DFT results

r2SCAN meta-GGA predicts that Pd5MgCeP2 (P4/mmm) has a states at the Fermi level per eV per atom of its element (Ce 5d) of 0.33, a states at the Fermi level per eV per atom of its element (Ce 4f) of 0.29, a states at the Fermi level per eV per atom of its element (Pd 4d) of 0.16 and a states at the Fermi level per eV per atom of its element (P 3p) of 0.16.
r2SCAN meta-GGA gives ZnGa4Bi (C2/m) a states at the Fermi level per eV per atom of its element (Zn 3d) of 0.009, a states at the Fermi level per eV per atom of its element (Ga 4s) of 0.039, a states at the Fermi level per eV per atom of its element (Ga 4p) of 0.18, a states at the Fermi level per eV per atom of its element (Bi 6s) of 0.017 and a states at the Fermi level per eV per atom of its element (Bi 6p) of 0.24.
r2SCAN meta-GGA gives Ga3CuTi3 (C2/m) a states at the Fermi level per eV per atom of its element (Ti 3d) of 0.95, a states at the Fermi level per eV per atom of its element (Cu 3d) of 0.11, a states at the Fermi level per eV per atom of its element (Ga 4s) of 0.015 and a states at the Fermi level per eV per atom of its element (Ga 4p) of 0.16.
r2SCAN meta-GGA predicts that MnMo3 (Pm-3n) has a states at the Fermi level per eV per atom of its element (Mo 4d) of 0.83 and a states at the Fermi level per eV per atom of its element (Mn 3d) of 0.86.
r2SCAN meta-GGA predicts that RuMnP (P2_1/c) has a states at the Fermi level per eV per atom of its element (Mn 3d) of 0.68, a states at the Fermi level per eV per atom of its element (Ru 4d) of 0.85 and a states at the Fermi level per eV per atom of its element (P 3p) of 0.17.
r2SCAN meta-GGA gives Pd7CaSr2B2 (R-3m) a states at the Fermi level per eV per atom of its element (Sr 4d) of 0.22, a states at the Fermi level per eV per atom of its element (Ca 3d) of 0.077, a states at the Fermi level per eV per atom of its element (Pd 4d) of 0.084 and a states at the Fermi level per eV per atom of its element (B 2p) of 0.25.
r2SCAN meta-GGA predicts that Au6MnGe (I4/mmm) has a states at the Fermi level per eV per atom of its element (Mn 3d) of 0.29, a states at the Fermi level per eV per atom of its element (Au 5d) of 0.077, a states at the Fermi level per eV per atom of its element (Ge 4s) of 0.087 and a states at the Fermi level per eV per atom of its element (Ge 4p) of 0.39.
r2SCAN meta-GGA predicts that ScNi4Al (F-43m) has a states at the Fermi level per eV per atom of its element (Sc 3d) of 0.36, a states at the Fermi level per eV per atom of its element (Ni 3d) of 0.76 and a states at the Fermi level per eV per atom of its element (Al 3p) of 0.47.
r2SCAN meta-GGA predicts that OsHfP (P-62m) has a states at the Fermi level per eV per atom of its element (Hf 5d) of 0.76, a states at the Fermi level per eV per atom of its element (Os 5d) of 0.72 and a states at the Fermi level per eV per atom of its element (P 3p) of 0.18.
r2SCAN meta-GGA predicts that Sc5S6 (C2/m) has a states at the Fermi level per eV per atom of its element (Sc 3d) of 0.81 and a states at the Fermi level per eV per atom of its element (S 3p) of 0.066.
r2SCAN meta-GGA gives In4Ag3PdBa2 (P-4m2) a states at the Fermi level per eV per atom of its element (Ba 5d) of 0.65, a states at the Fermi level per eV per atom of its element (Pd 4d) of 0.21, a states at the Fermi level per eV per atom of its element (Ag 4d) of 0.068, a states at the Fermi level per eV per atom of its element (In 5s) of 0.063 and a states at the Fermi level per eV per atom of its element (In 5p) of 0.82.
r2SCAN+U predicts that Np2CdTl3O9 (P-3m1) has a states at the Fermi level per eV per atom of its element (Tl 6s) of 0.51, a states at the Fermi level per eV per atom of its element (Tl 6p) of 0.027, a states at the Fermi level per eV per atom of its element (Cd 4d) of 0.026, a states at the Fermi level per eV per atom of its element (Np 6d) of 0.019, a states at the Fermi level per eV per atom of its element (Np 5f) of 0.12 and a states at the Fermi level per eV per atom of its element (O 2p) of 0.35.
r2SCAN meta-GGA predicts that Ga2CuIr2CoTi2 (P-4m2) has a states at the Fermi level per eV per atom of its element (Ti 3d) of 0.87, a states at the Fermi level per eV per atom of its element (Co 3d) of 0.47, a states at the Fermi level per eV per atom of its element (Ir 5d) of 0.40, a states at the Fermi level per eV per atom of its element (Cu 3d) of 0.27, a states at the Fermi level per eV per atom of its element (Ga 4s) of 0.032 and a states at the Fermi level per eV per atom of its element (Ga 4p) of 0.35.
r2SCAN meta-GGA gives TaBi6O12 (R-3) a states at the Fermi level per eV per atom of its element (Bi 6s) of 0.27, a states at the Fermi level per eV per atom of its element (Bi 6p) of 0.11, a states at the Fermi level per eV per atom of its element (Ta 5d) of 0.062 and a states at the Fermi level per eV per atom of its element (O 2p) of 0.56.
r2SCAN+rVV10 gives Tl2Rb2Te2S (C2/m) a states at the Fermi level per eV per atom of its element (Tl 6s) of 0.051, a states at the Fermi level per eV per atom of its element (Tl 6p) of 0.014, a states at the Fermi level per eV per atom of its element (Te 5s) of 0.002, a states at the Fermi level per eV per atom of its element (Te 5p) of 0.13 and a states at the Fermi level per eV per atom of its element (S 3p) of 0.015.
r2SCAN meta-GGA gives InNbRu2 (Fm-3m) a states at the Fermi level per eV per atom of its element (Ru 4d) of 0.030, a states at the Fermi level per eV per atom of its element (Nb 4d) of 0.10, a states at the Fermi level per eV per atom of its element (In 5s) of 0.00 and a states at the Fermi level per eV per atom of its element (In 5p) of 0.004.
r2SCAN meta-GGA predicts that Ga3Rh2La3 (P-62m) has a states at the Fermi level per eV per atom of its element (La 5d) of 0.74, a states at the Fermi level per eV per atom of its element (La 4f) of 0.11, a states at the Fermi level per eV per atom of its element (Rh 4d) of 0.43, a states at the Fermi level per eV per atom of its element (Ga 4s) of 0.029 and a states at the Fermi level per eV per atom of its element (Ga 4p) of 0.89.
r2SCAN meta-GGA predicts that Al3Zn4AgY2 (P-4m2) has a states at the Fermi level per eV per atom of its element (Y 4d) of 0.77, a states at the Fermi level per eV per atom of its element (Ag 4d) of 0.062, a states at the Fermi level per eV per atom of its element (Zn 3d) of 0.011 and a states at the Fermi level per eV per atom of its element (Al 3p) of 0.33.
r2SCAN meta-GGA predicts that Rb2Zn3BeF12 (R-3m) has a states at the Fermi level per eV per atom of its element (Zn 3d) of 0.44 and a states at the Fermi level per eV per atom of its element (F 2p) of 0.28.
r2SCAN meta-GGA predicts that Ga4AuRh3La2 (P-4m2) has a states at the Fermi level per eV per atom of its element (La 5d) of 0.95, a states at the Fermi level per eV per atom of its element (La 4f) of 0.12, a states at the Fermi level per eV per atom of its element (Rh 4d) of 0.81, a states at the Fermi level per eV per atom of its element (Au 5d) of 0.26, a states at the Fermi level per eV per atom of its element (Ga 4s) of 0.061 and a states at the Fermi level per eV per atom of its element (Ga 4p) of 0.62.
r2SCAN meta-GGA predicts that Rh4CaNaGe4 (P4/mmm) has a states at the Fermi level per eV per atom of its element (Ca 3d) of 0.24, a states at the Fermi level per eV per atom of its element (Rh 4d) of 0.32, a states at the Fermi level per eV per atom of its element (Ge 4s) of 0.049 and a states at the Fermi level per eV per atom of its element (Ge 4p) of 0.27.
r2SCAN meta-GGA predicts that Sn4Mn4Pr3 (Immm) has a states at the Fermi level per eV per atom of its element (Pr 5d) of 0.81, a states at the Fermi level per eV per atom of its element (Mn 3d) of 0.48, a states at the Fermi level per eV per atom of its element (Sn 5s) of 0.011 and a states at the Fermi level per eV per atom of its element (Sn 5p) of 0.14.
r2SCAN+rVV10 predicts that Sn2Tl2Se3 (C2/m) has a states at the Fermi level per eV per atom of its element (Tl 6s) of 0.00, a states at the Fermi level per eV per atom of its element (Tl 6p) of 0.001, a states at the Fermi level per eV per atom of its element (Sn 5s) of 0.00, a states at the Fermi level per eV per atom of its element (Sn 5p) of 0.001 and a states at the Fermi level per eV per atom of its element (Se 4p) of 0.00.
r2SCAN meta-GGA predicts that AlAu8Sc2 (Immm) has a states at the Fermi level per eV per atom of its element (Sc 3d) of 0.56, a states at the Fermi level per eV per atom of its element (Au 5d) of 0.050 and a states at the Fermi level per eV per atom of its element (Al 3p) of 0.25.
r2SCAN+U gives Ba3NiSn2O9 (P-3m1) a states at the Fermi level per eV per atom of its element (Ba 5d) of 0.022, a states at the Fermi level per eV per atom of its element (Ni 3d) of 0.22, a states at the Fermi level per eV per atom of its element (Sn 5s) of 0.010, a states at the Fermi level per eV per atom of its element (Sn 5p) of 0.013 and a states at the Fermi level per eV per atom of its element (O 2p) of 0.51.
r2SCAN meta-GGA gives RuV12Si3 (Pmmm) a states at the Fermi level per eV per atom of its element (V 3d) of 0.99, a states at the Fermi level per eV per atom of its element (Ru 4d) of 0.34 and a states at the Fermi level per eV per atom of its element (Si 3p) of 0.12.
r2SCAN meta-GGA gives Sc3Mn2RhSi3 (Amm2) a states at the Fermi level per eV per atom of its element (Sc 3d) of 0.53, a states at the Fermi level per eV per atom of its element (Mn 3d) of 0.61, a states at the Fermi level per eV per atom of its element (Rh 4d) of 0.38 and a states at the Fermi level per eV per atom of its element (Si 3p) of 0.16.
r2SCAN meta-GGA predicts that CuPtLaCa (Amm2) has a states at the Fermi level per eV per atom of its element (Ca 3d) of 0.46, a states at the Fermi level per eV per atom of its element (La 5d) of 1.13, a states at the Fermi level per eV per atom of its element (La 4f) of 0.11, a states at the Fermi level per eV per atom of its element (Pt 5d) of 0.13 and a states at the Fermi level per eV per atom of its element (Cu 3d) of 0.064.
r2SCAN meta-GGA predicts that FeNi2Pt (I-4m2) has a states at the Fermi level per eV per atom of its element (Fe 3d) of 0.43, a states at the Fermi level per eV per atom of its element (Ni 3d) of 1.34 and a states at the Fermi level per eV per atom of its element (Pt 5d) of 0.35.
r2SCAN meta-GGA predicts that AuScGe (Pnma) has a states at the Fermi level per eV per atom of its element (Sc 3d) of 0.25, a states at the Fermi level per eV per atom of its element (Au 5d) of 0.029, a states at the Fermi level per eV per atom of its element (Ge 4s) of 0.003 and a states at the Fermi level per eV per atom of its element (Ge 4p) of 0.036.
r2SCAN meta-GGA gives Zn4Ba3Si2 (C2/m) a states at the Fermi level per eV per atom of its element (Ba 5d) of 0.77, a states at the Fermi level per eV per atom of its element (Zn 3d) of 0.008 and a states at the Fermi level per eV per atom of its element (Si 3p) of 0.34.
r2SCAN meta-GGA gives ZnMg11Sr (C2/m) a states at the Fermi level per eV per atom of its element (Sr 4d) of 1.00 and a states at the Fermi level per eV per atom of its element (Zn 3d) of 0.004.